Calculated properties

Y12Pd6Al (Im-3); DFT (r2SCAN); Vzz(Y) -2.38 ×10²¹ V/m²; EFG asymmetry parameter η at the Y site 0.45; Vzz(Pd) -17.4 ×10²¹ V/m²; EFG asymmetry parameter η at the Pd site 0.82; unsigned quadrupole coupling constant (QCC) of Pd 278 MHz; max. NQR freq. (Pd) 75.8 MHz
Zr2CuGe (P21/m); DFT (r2SCAN); Zr 4d PDOS at EF (states/eV/Zr atom) 1.16; Cu 3d PDOS at EF (states/eV/Cu atom) 0.19; Ge 4s PDOS at EF (states/eV/Ge atom) 0.012; Ge 4p PDOS at EF (states/eV/Ge atom) 0.17